Computed values

Formula  System  Theory  Remark  Result
Ta/Rh(100) (fcc) with one Ta adatom per cell  simulation cell covering 116 Å² of surface  r2SCAN + Boltzmann transport  this method missed its lab check  1 - p (0 for a specular surface) 0.548; surface-scattering contribution to the resistivity–thickness product per surface, thick-film limit 3.65 μΩ cm nm; diffuse scattering cross section per defect 16.1 Å²; defect-induced increase in the resistivity-thickness product, scaled to a defect density of 1 nm⁻² 1.07 μΩ cm nm
P21/m AuAl(010) with a flat, clean surface  160 Å² surface cell, cell with β = 92°  PBEsol + SOC + Boltzmann transport  the same calculation in r2SCAN missed its lab check on pure metals  1 - p (0 for a specular surface) 0.223; resistivity increase due to surface scattering times film thickness, per surface, for thick films, averaged over the direction of current flow 4.68 μΩ cm nm; surface-scattering contribution to the resistivity–thickness product per surface, thick-film limit, current along [100] 6.67 μΩ cm nm; added resistivity times thickness per surface of a thick film (current perpendicular to [100]) 2.69 μΩ cm nm; surface diffuseness 1 − p of the unrelaxed structure (0 = fully specular) 0.219; resistivity increase due to surface scattering times film thickness, per surface, for thick films with specularity set to zero 20.95 μΩ cm nm